Simulation summary

| crystal | case | method | remark | result |
|---|---|---|---|---|
| amorphous indium gallium zinc oxide with an atomic ratio of In:Ga:Zn = 4:2:3 | O atom (bonded to 1 In, 1 Ga and 1 Zn; 2.55 Å from the defect) at an O vacancy holding two H (charge +2; as one H on metal and a hydroxyl; the missing O was bonded to 3 In; nearest metals In at 2.0 Å, In at 2.2 Å, In at 2.2 Å, Ga at 3.0 Å and Zn at 3.1 Å) | r2SCAN meta-GGA | such values missed their lab check; a learned potential made the glass; the sign means little, as η is near 1 | quadrupole coupling C_Q of ¹⁷O -5.11 MHz; field-gradient asymmetry η 0.92 |
| amorphous indium gallium zinc oxide with an atomic ratio of In:Ga:Zn = 2:1:1 | O atom (bonded to 1 In and 2 Ga; 2.82 Å from the defect) at an O vacancy holding two H (charge 0; as two H on metals; the missing O was bonded to 3 In and 1 Zn; nearest metals In at 2.0 Å, In at 2.2 Å, In at 2.3 Å, Zn at 3.1 Å and Ga at 3.6 Å) | r2SCAN meta-GGA | such values missed their lab check; a learned potential made the glass | quadrupole coupling C_Q of ¹⁷O 4.75 MHz; field-gradient asymmetry η 0.46 |
| InGaZnO4 (amorphous) | O atom (bonded to 2 In and 2 Ga; 2.88 Å from the defect) at interstitial H (charge -1; as a hydroxyl; nearest metals In at 2.6 Å, Zn at 2.6 Å, Ga at 2.7 Å, In at 2.7 Å and In at 2.7 Å) | r2SCAN meta-GGA | such values missed their lab check; a learned potential made the glass; metals trap two of the electrons, and in HSE06 such forms are almost never as stable as charge +1 | quadrupole coupling C_Q of ¹⁷O 2.02 MHz; field-gradient asymmetry η 0.61 |
| amorphous In-Ga-Zn oxide (In:Ga:Zn = 10:1:1) | O atom (bonded to 3 In; 3.48 Å from the defect) at an O vacancy holding one H (charge -1; as H on metal; the missing O was bonded to 4 In; nearest metals In at 2.2 Å, In at 2.4 Å, In at 2.5 Å, In at 2.6 Å and In at 2.6 Å) | r2SCAN meta-GGA | such values missed their lab check; a learned potential made the glass; it may ionize in a larger cell; metals trap two of the electrons, and in HSE06 such forms are almost never as stable as charge +1 | quadrupole coupling C_Q of ¹⁷O 6.18 MHz; field-gradient asymmetry η 0.40 |
| amorphous indium gallium zinc oxide with an atomic ratio of In:Ga:Zn = 1:2:1 | O atom (bonded to 2 Ga and 1 Zn; to 2 Ga and 2 Zn without the defect; 3.64 Å from the defect) at an O vacancy holding two H (charge 0; as two H on metals; the missing O was bonded to 1 In, 2 Ga and 1 Zn; nearest metals Ga at 1.8 Å, Ga at 2.1 Å, In at 2.1 Å, Zn at 2.6 Å and Zn at 3.6 Å) | LAK on r2SCAN geometries | such values missed their lab check; a learned potential made the glass | quadrupole coupling C_Q of ¹⁷O 3.49 MHz |
| amorphous indium gallium zinc oxide with an atomic ratio of In:Ga:Zn = 1:3:6 | O atom (neighbours Ga at 1.79 Å (which has 4 O), Zn at 1.96 Å (3 O), In at 2.14 Å (5 O); 2.43 Å from the defect) at interstitial H (charge -1; as H on metal; nearest metals Zn at 1.7 Å, In at 1.8 Å, In at 2.7 Å, Zn at 3.3 Å and In at 3.4 Å) | r2SCAN meta-GGA | such values missed their lab check; a learned potential made the glass; usually not the lowest form at this charge | quadrupole coupling C_Q of ¹⁷O 5.16 MHz; field-gradient asymmetry η 0.65 |
| amorphous In-Zn oxide (In:Zn = 1:5) | O atom (bonded to 4 Zn; 2.95 Å from the defect) at interstitial H (charge +1; as a hydroxyl; nearest metals Zn at 2.3 Å, Zn at 2.4 Å, Zn at 2.4 Å, Zn at 2.5 Å and Zn at 2.9 Å) | LAK on r2SCAN geometries | such values missed their lab check; a learned potential made the glass; includes a lasting rearrangement of the glass | quadrupole coupling C_Q of ¹⁷O 2.43 MHz |
| amorphous indium zinc oxide with an atomic In:Zn ratio of 1:1 | O atom (bonded to 3 In and 1 Zn; 3.45 Å from the defect) at an O vacancy holding one H (charge +1; as H on metal; the missing O was bonded to 2 In and 1 Zn; nearest metals In at 2.0 Å, Zn at 2.1 Å, In at 2.2 Å, In at 3.1 Å and Zn at 3.7 Å) | r2SCAN meta-GGA | such values missed their lab check; a learned potential made the glass | quadrupole coupling C_Q of ¹⁷O -2.49 MHz; field-gradient asymmetry η 0.59 |